DFT results

compound; case; theory; remark; ε(+2/+1) − E_VBM, 4H-SiC [eV]; ε(+1/0) − E_VBM, 4H-SiC [eV]
O vacancy near the interface of SiO2 on both polar faces of 4H-SiC; 0.9 Å inside the amorphous SiO2 layer from interface 1, which it forms with the Si face ((0001)) of 4H-SiC; HISS; "one site in one model; a metastable level in HSE06; the same calculation in HSE06 missed its lab check"; 1.29; 0.06